DFT results

compound  case  theory  remark  energy relative to the wurtzite phase [meV per formula unit]
Sn-doped zinc-blende Zn0.67Mg0.33O (2.08% of cation sites) with 2.08% compensating cation vacancies  σ = 0, single SQS configuration, Zn30Mg16SnO48  DFT (LDA)  not checked against measurements  37.0